{"compound": "CmCO", "space_group": "C2/m", "method": "DFT (r2SCAN)", "electron DOS effective mass [m0]": 1.2, "Nc at 300 K [cm⁻³]": 3.3e+19, "gap to the next-higher conduction band in the same spin channel [eV]": 0.95, "mh [m0]": 3.8, "m*_DOS,h [m0]": 6.8, "effective density of states in the valence band at 300 K [cm⁻³]": 4.4e+20}
{"compound": "Sc(SO4)Cl", "space_group": "P4/nmm", "method": "DFT (r2SCAN)", "electron DOS effective mass [m0]": 4.1, "Nc at 300 K [cm⁻³]": 2e+20, "energy separation to the next conduction band [eV]": 0.00, "mh [m0]": 6.4, "m*_DOS,h [m0]": 13, "effective density of states in the valence band at 300 K [cm⁻³]": 1.2e+21}
{"compound": "monoclinic UNa₅Te₅", "space_group": "C2/m", "method": "r2SCAN+rVV10", "electron DOS effective mass [m0]": 6.3, "Nc at 300 K [cm⁻³]": 3.9e+20, "gap to the next-higher conduction band in the same spin channel [eV]": 0.01, "mh [m0]": 1.9, "m*_DOS,h [m0]": 5.3, "effective density of states in the valence band at 300 K [cm⁻³]": 3.1e+20}
{"compound": "monoclinic GdSbBr₆", "space_group": "C2", "method": "r2SCAN+rVV10", "electron DOS effective mass [m0]": 31, "Nc at 300 K [cm⁻³]": 4.4e+21, "gap to the next-higher conduction band in the same spin channel [eV]": 0.00, "energy of the opposite-spin conduction band minimum above the CBM [eV]": 0.54, "mh [m0]": 2.0, "in-plane hole effective mass m*h,∥ [m0]": 2.1}
{"compound": "monoclinic In₂CaI₂Br₂", "space_group": "C2/m", "method": "r2SCAN+rVV10", "electron DOS effective mass [m0]": 0.75, "Nc at 300 K [cm⁻³]": 1.6e+19, "energy separation to the next conduction band [eV]": 0.11, "mh [m0]": 1.2, "m*_DOS,h [m0]": 2.1, "effective density of states in the valence band at 300 K [cm⁻³]": 7.9e+19}
{"compound": "monoclinic Ag₃GdBr₆", "space_group": "C2", "method": "r2SCAN+rVV10", "electron DOS effective mass [m0]": 32, "Nc at 300 K [cm⁻³]": 4.6e+21, "gap to the next-higher conduction band in the same spin channel [eV]": 0.05, "energy of the opposite-spin conduction band minimum above the CBM [eV]": 0.35, "mh [m0]": 1.4, "m*_DOS,h [m0]": 3.0}
{"compound": "triclinic C₁₇H₁₆N₄S", "space_group": "P1̄", "method": "r2SCAN+rVV10", "electron DOS effective mass [m0]": 3.9, "Nc at 300 K [cm⁻³]": 1.9e+20, "energy separation to the next conduction band [eV]": 0.34, "mh [m0]": 8.8, "m*_DOS,h [m0]": 5.8, "effective density of states in the valence band at 300 K [cm⁻³]": 3.5e+20}
{"compound": "trigonal PdCaTeO₆", "space_group": "P3̄1c", "method": "DFT (r2SCAN)", "electron DOS effective mass [m0]": 13, "Nc at 300 K [cm⁻³]": 1.2e+21, "energy separation to the next conduction band [eV]": 0.00, "mh [m0]": 5.1, "m*_DOS,h [m0]": 13, "effective density of states in the valence band at 300 K [cm⁻³]": 1.1e+21}
{"compound": "AgVF5", "space_group": "C2/c", "method": "r2SCAN+U", "electron DOS effective mass [m0]": 17, "Nc at 300 K [cm⁻³]": 1.8e+21, "gap to the next-higher conduction band in the same spin channel [eV]": 0.25, "mh [m0]": 3.2, "m*_DOS,h [m0]": 6.2, "effective density of states in the valence band at 300 K [cm⁻³]": 3.9e+20}
{"compound": "monoclinic PuSr₂KCl₈", "space_group": "P2/m", "method": "r2SCAN+rVV10", "electron DOS effective mass [m0]": 15, "Nc at 300 K [cm⁻³]": 1.4e+21, "gap to the next-higher conduction band in the same spin channel [eV]": 0.05, "energy of the opposite-spin conduction band minimum above the CBM [eV]": 1.65, "m*_DOS,h [m0]": 21, "effective density of states in the valence band at 300 K [cm⁻³]": 2.4e+21}
{"compound": "orthorhombic Ta₂Cu₃Li₃S₈", "space_group": "I222", "method": "DFT (r2SCAN)", "electron DOS effective mass [m0]": 4.1, "Nc at 300 K [cm⁻³]": 2.1e+20, "energy separation to the next conduction band [eV]": 0.03, "mh [m0]": 2.6, "m*_DOS,h [m0]": 5.4, "effective density of states in the valence band at 300 K [cm⁻³]": 3.1e+20}
{"compound": "cubic NpYRb₂O₆", "space_group": "Fm3̄m", "method": "DFT (r2SCAN)", "electron DOS effective mass [m0]": 49, "Nc at 300 K [cm⁻³]": 8.5e+21, "energy separation to the next conduction band [eV]": 0.78, "mh [m0]": 3.0, "m*_DOS,h [m0]": 25, "effective density of states in the valence band at 300 K [cm⁻³]": 3.1e+21}
{"compound": "tetragonal zinc tetraphosphide", "space_group": "P4₁2₁2", "method": "DFT (r2SCAN)", "electron DOS effective mass [m0]": 2.9, "Nc at 300 K [cm⁻³]": 1.2e+20, "energy separation to the next conduction band [eV]": 0.00, "mh [m0]": 1.0, "m*_DOS,h [m0]": 4.0, "effective density of states in the valence band at 300 K [cm⁻³]": 2e+20}
{"compound": "monoclinic KBS₄O₁₄", "space_group": "Cc", "method": "DFT (r2SCAN)", "electron DOS effective mass [m0]": 0.77, "Nc at 300 K [cm⁻³]": 1.7e+19, "energy separation to the next conduction band [eV]": 0.34, "m*_DOS,h [m0]": 21, "effective density of states in the valence band at 300 K [cm⁻³]": 2.4e+21, "splitting of the top two valence bands [eV]": 0.00}
{"compound": "NaRuF6", "space_group": "R-3", "method": "DFT (r2SCAN)", "electron DOS effective mass [m0]": 30, "Nc at 300 K [cm⁻³]": 4.1e+21, "gap to the next-higher conduction band in the same spin channel [eV]": 0.00, "mh [m0]": 15, "m*_DOS,h [m0]": 12, "effective density of states in the valence band at 300 K [cm⁻³]": 1e+21}
{"compound": "trigonal ZnYRbBr₆", "space_group": "P312", "method": "r2SCAN+rVV10", "electron DOS effective mass [m0]": 0.71, "Nc at 300 K [cm⁻³]": 1.5e+19, "energy separation to the next conduction band [eV]": 1.18, "mh [m0]": 4.9, "m*_DOS,h [m0]": 7.9, "effective density of states in the valence band at 300 K [cm⁻³]": 5.6e+20}
{"compound": "monoclinic C₄H₄O₄", "space_group": "Pc", "method": "r2SCAN+rVV10", "electron DOS effective mass [m0]": 3.6, "Nc at 300 K [cm⁻³]": 1.7e+20, "energy separation to the next conduction band [eV]": 0.08, "mh [m0]": 2.2, "m*_DOS,h [m0]": 4.9, "effective density of states in the valence band at 300 K [cm⁻³]": 2.7e+20}
{"compound": "La2Se3", "space_group": "P-3m1", "method": "r2SCAN+rVV10", "electron DOS effective mass [m0]": 2.4, "Nc at 300 K [cm⁻³]": 9.1e+19, "energy separation to the next conduction band [eV]": 0.00, "mh [m0]": 0.49, "m*_DOS,h [m0]": 0.46, "effective density of states in the valence band at 300 K [cm⁻³]": 7.8e+18}
{"compound": "tetragonal Rb₂ClF₆", "space_group": "I4/mmm", "method": "DFT (r2SCAN)", "electron DOS effective mass [m0]": 22, "Nc at 300 K [cm⁻³]": 2.6e+21, "gap to the next-higher conduction band in the same spin channel [eV]": 2.26, "m*_DOS,h [m0]": 31, "effective density of states in the valence band at 300 K [cm⁻³]": 4.3e+21, "energy separation to the next valence band of the same spin [eV]": 0.22}
{"compound": "RbAgCeCl6", "space_group": "P-31c", "method": "r2SCAN+rVV10", "electron DOS effective mass [m0]": 41, "Nc at 300 K [cm⁻³]": 6.6e+21, "energy separation to the next conduction band [eV]": 0.00, "mh [m0]": 33, "m*_DOS,h [m0]": 20, "effective density of states in the valence band at 300 K [cm⁻³]": 2.2e+21}
{"compound": "trigonal Tl₃FrBr₈", "space_group": "P3̄m1", "method": "r2SCAN+rVV10", "electron DOS effective mass [m0]": 0.53, "Nc at 300 K [cm⁻³]": 9.6e+18, "energy separation to the next conduction band [eV]": 0.93, "mh [m0]": 8.8, "m*_DOS,h [m0]": 10, "effective density of states in the valence band at 300 K [cm⁻³]": 8.2e+20}
{"compound": "orthorhombic CuYBaSeS₂", "space_group": "Cmcm", "method": "DFT (r2SCAN)", "electron DOS effective mass [m0]": 0.76, "Nc at 300 K [cm⁻³]": 1.6e+19, "energy separation to the next conduction band [eV]": 0.47, "mh [m0]": 0.93, "m*_DOS,h [m0]": 1.1, "effective density of states in the valence band at 300 K [cm⁻³]": 3e+19}
{"compound": "trigonal SnScCsF₆", "space_group": "P3", "method": "DFT (r2SCAN)", "electron DOS effective mass [m0]": 1.7, "Nc at 300 K [cm⁻³]": 5.5e+19, "energy separation to the next conduction band [eV]": 0.42, "mh [m0]": 4.3, "m*_DOS,h [m0]": 8.2, "effective density of states in the valence band at 300 K [cm⁻³]": 5.8e+20}
{"compound": "orthorhombic ReTmNa₂N₄", "space_group": "Pmn2₁", "method": "DFT (r2SCAN)", "electron DOS effective mass [m0]": 7.6, "Nc at 300 K [cm⁻³]": 5.2e+20, "energy separation to the next conduction band [eV]": 0.00, "mh [m0]": 5.0, "m*_DOS,h [m0]": 14, "effective density of states in the valence band at 300 K [cm⁻³]": 1.3e+21}
{"compound": "tetragonal SrBaCl₂F₂", "space_group": "P4mm", "method": "DFT (r2SCAN)", "electron DOS effective mass [m0]": 0.63, "Nc at 300 K [cm⁻³]": 1.3e+19, "energy separation to the next conduction band [eV]": 0.77, "mh [m0]": 3.8, "m*_DOS,h [m0]": 3.9, "effective density of states in the valence band at 300 K [cm⁻³]": 2e+20}
{"compound": "triclinic C₁₂H₁₃NO₅", "space_group": "P1̄", "method": "r2SCAN+rVV10", "electron DOS effective mass [m0]": 7.2, "Nc at 300 K [cm⁻³]": 4.9e+20, "energy separation to the next conduction band [eV]": 0.27, "mh [m0]": 3.3, "m*_DOS,h [m0]": 4.7, "effective density of states in the valence band at 300 K [cm⁻³]": 2.6e+20}
{"compound": "cubic TcBa₂NaH₆", "space_group": "Fm3̄m", "method": "DFT (r2SCAN)", "electron DOS effective mass [m0]": 3.4, "Nc at 300 K [cm⁻³]": 1.6e+20, "energy separation to the next conduction band [eV]": 0.40, "mh [m0]": 4.0, "m*_DOS,h [m0]": 8.0, "effective density of states in the valence band at 300 K [cm⁻³]": 5.6e+20}
{"compound": "AgTaO3", "space_group": "R-3c", "method": "DFT (r2SCAN)", "electron DOS effective mass [m0]": 1.8, "Nc at 300 K [cm⁻³]": 5.9e+19, "energy separation to the next conduction band [eV]": 1.14, "mh [m0]": 2.6, "m*_DOS,h [m0]": 8.0, "effective density of states in the valence band at 300 K [cm⁻³]": 5.7e+20}
{"compound": "K2VO2(PO4)", "space_group": "P21/c", "method": "DFT (r2SCAN)", "electron DOS effective mass [m0]": 20, "Nc at 300 K [cm⁻³]": 2.2e+21, "energy separation to the next conduction band [eV]": 0.00, "mh [m0]": 29, "m*_DOS,h [m0]": 21, "effective density of states in the valence band at 300 K [cm⁻³]": 2.5e+21}
{"compound": "rhombohedral FrGeAt₃", "space_group": "R3m", "method": "r2SCAN+rVV10", "electron DOS effective mass [m0]": 0.49, "Nc at 300 K [cm⁻³]": 8.5e+18, "energy separation to the next conduction band [eV]": 0.30, "mh [m0]": 0.17, "m*_DOS,h [m0]": 0.19, "effective density of states in the valence band at 300 K [cm⁻³]": 2e+18}
{"compound": "orthorhombic SnCa₃H₂", "space_group": "Cmcm", "method": "DFT (r2SCAN)", "electron DOS effective mass [m0]": 0.40, "Nc at 300 K [cm⁻³]": 6.3e+18, "energy separation to the next conduction band [eV]": 0.66, "mh [m0]": 0.52, "m*_DOS,h [m0]": 0.89, "effective density of states in the valence band at 300 K [cm⁻³]": 2.1e+19}
{"compound": "monoclinic TiRbCsTe₃", "space_group": "C2/m", "method": "r2SCAN+rVV10", "electron DOS effective mass [m0]": 5.9, "Nc at 300 K [cm⁻³]": 3.6e+20, "energy separation to the next conduction band [eV]": 0.58, "mh [m0]": 1.7, "m*_DOS,h [m0]": 1.8, "effective density of states in the valence band at 300 K [cm⁻³]": 5.8e+19}